DFT results

Compound; Symmetry; Method; Remark; Enthalpy of mixing ΔH_mix from the Fm-3m end members InTe and InP [meV/atom]
In2PTe; P4/mmm; HSE06; doubtful: it includes the strain energy of another functional's geometry; 118.5